Computed values

formula, space group, case, theory, remark, result
α-Al2O3, R-3c, "substitutional Co impurity at the Al site (CoAl), charge -1, spin 3/2, about C3 symmetry, nucleus: O with 3 Al at 1.81 to 1.93 Å and 1 Co at 2.14 Å, 2.14 Å from the atom with the most spin, mean of 3 alike", r2SCAN on HSE06 geometries, in a test radical the isotropic part was over 25% off the all-electron value, isotropic ¹⁷O HFCC -13.3 MHz; A_dip(¹⁷O) (A∥ = A_iso + 2A_dip) -3.23 MHz
baddeleyite-type HfO2, -, "Y-Zr pair (YHf–ZrHf), charge +1, spin 1, about C1 symmetry, nucleus: O with 2 Hf at 2.15 to 2.17 Å and 1 Y at 2.37 Å, with the most spin", hybrid DFT (HSE06), -, isotropic ¹⁷O HFCC -22.2 MHz; A_dip(¹⁷O) (A∥ = A_iso + 2A_dip) -60.1 MHz; oxygen-17 quadrupole coupling constant (QCC) -14.3 MHz; electric field gradient asymmetry parameter 0.30; atomic spin population (Voronoi partitioning) 0.804 electrons; net s-electron spin within the atom's projector augmented-wave sphere 0.011 electrons
cubic Y2O3, Ia-3, "substitutional Al impurity at the Y site (AlY), charge -1, spin 1/2, on the Y site with 6 O at a mean 2.28 Å, about C1 symmetry, nucleus: O with 1 Al at 1.85 Å and 3 Y at 2.42 to 2.47 Å, 2.47 Å from the atom with the most spin", hybrid DFT (HSE06), -, isotropic ¹⁷O HFCC -20.2 MHz; A_dip(¹⁷O) (A∥ = A_iso + 2A_dip) -2.16 MHz; oxygen-17 quadrupole coupling constant (QCC) -2.47 MHz; electric field gradient asymmetry parameter 0.46; atomic spin population (Voronoi partitioning) 0.042 electrons; net s-electron spin within the atom's projector augmented-wave sphere 0.002 electrons
monoclinic ZrO2, P21/c, "Sc-Y pair (ScZr–YZr), charge -1, spin 1/2, about C1 symmetry, nucleus: O with 2 Zr at 2.05 to 2.12 Å and 1 Sc at 2.08 Å, 2.8 Å from the atom with the most spin", hybrid DFT (HSE06), this charge is never the stable one, isotropic ¹⁷O HFCC -9.08 MHz; A_dip(¹⁷O) (A∥ = A_iso + 2A_dip) -7.47 MHz; oxygen-17 quadrupole coupling constant (QCC) -1.06 MHz; electric field gradient asymmetry parameter 0.85; atomic spin population (Voronoi partitioning) 0.043 electrons; net s-electron spin within the atom's projector augmented-wave sphere 0.001 electrons
β-Ga2O3, C2/m, "Nb on Ga's site, charge +1, spin 1/2, on the Ga site with 6 O at a mean 2.00 Å, about Cs symmetry, nucleus: O with 3 Ga at 1.88 to 2.08 Å and 1 Nb at 2.14 Å, 2.14 Å from the atom with the most spin, mean of 2 alike", PBEsol on HSE06 geometries, -, isotropic ¹⁷O HFCC -4.03 MHz; A_dip(¹⁷O) (A∥ = A_iso + 2A_dip) -2.12 MHz; oxygen-17 quadrupole coupling constant (QCC) -2.48 MHz; atomic spin population (Voronoi partitioning) 0.033 electrons
ordered Hf0.5Zr0.5O2, Pc, "La-vacancy pair (LaHf–VO), polar orthorhombic phase, Hf and Zr in alternate (001) planes, charge +2, spin 1/2, on the O site with 2 Hf and 1 Zr at a mean 2.11 Å, about C1 symmetry, nucleus: O with 2 Hf at 2.14 to 2.20 Å, 1 Zr at 2.28 Å and 1 O at 2.33 Å, with the most spin", DD-PBE0 on HSE06 geometries, the defect's images may have set the spin's place, isotropic ¹⁷O HFCC -48.9 MHz; A_dip(¹⁷O) (A∥ = A_iso + 2A_dip) -96.8 MHz; oxygen-17 quadrupole coupling constant (QCC) -9.73 MHz; atomic spin population (Voronoi partitioning) 0.615 electrons
rutile GeO2, P42/mnm, "substitutional Ir impurity at the Ge site (IrGe), charge +1, spin 1, about D2h symmetry, nucleus: O with 3 Ge at 1.88 to 1.90 Å, 3.92 Å from the atom with the most spin, mean of 8 alike", hybrid DFT (HSE06), -, isotropic ¹⁷O HFCC -0.89 MHz; A_dip(¹⁷O) (A∥ = A_iso + 2A_dip) -0.60 MHz; oxygen-17 quadrupole coupling constant (QCC) 7.99 MHz; electric field gradient asymmetry parameter 0.13; atomic spin population (Voronoi partitioning) 0.005 electrons; PAW-sphere p spin population of the atom 0.004 electrons
alpha-quartz SiO2, -, "Zr-Cu pair (Zr_Si–Cu_i), charge 0, spin 1/2, about C1 symmetry, nucleus: O with 2 Si at 1.63 to 1.64 Å and 1 Cu at 2.19 Å, 2.19 Å from the atom with the most spin", r2SCAN on HSE06 geometries, this charge is never the stable one; in a test radical the isotropic part was over 25% off the all-electron value, isotropic ¹⁷O HFCC -28.6 MHz; A_dip(¹⁷O) (A∥ = A_iso + 2A_dip) -2.24 MHz
zircon-type ZrSiO4, -, "F-vacancy pair (FO–VSi), charge 0, spin 1/2, about Cs symmetry, nucleus: O with 1 O at 1.31 Å and 2 Zr at 2.17 to 2.84 Å, with the most spin, mean of 2 alike", DD-PBE0 on HSE06 geometries, -, isotropic ¹⁷O HFCC -43.4 MHz; A_dip(¹⁷O) (A∥ = A_iso + 2A_dip) -87.1 MHz; oxygen-17 quadrupole coupling constant (QCC) -13.7 MHz; atomic spin population (Voronoi partitioning) 0.500 electrons
MgO, Fm-3m, "Al-B pair (AlMg–BMg), charge +1, spin 1/2, about Cs symmetry, nucleus: O with 6 Mg at 2.09 to 2.12 Å, 2.99 Å from the atom with the most spin", r2SCAN on HSE06 geometries, in a test radical the isotropic part was over 25% off the all-electron value, isotropic ¹⁷O HFCC -8.95 MHz; A_dip(¹⁷O) (A∥ = A_iso + 2A_dip) -0.34 MHz
anatase TiO2, I41/amd, "Co on Ti's site, charge -1, spin 2, about Cs symmetry, nucleus: O with 2 Ti at 1.87 to 1.94 Å and 1 Co at 2.02 Å, 2.02 Å from the atom with the most spin", hybrid DFT (HSE06), -, isotropic ¹⁷O HFCC -16.4 MHz; A_dip(¹⁷O) (A∥ = A_iso + 2A_dip) -3.10 MHz; oxygen-17 quadrupole coupling constant (QCC) -1.95 MHz; electric field gradient asymmetry parameter 0.43; atomic spin population (Voronoi partitioning) 0.082 electrons; net s-electron spin within the atom's projector augmented-wave sphere 0.008 electrons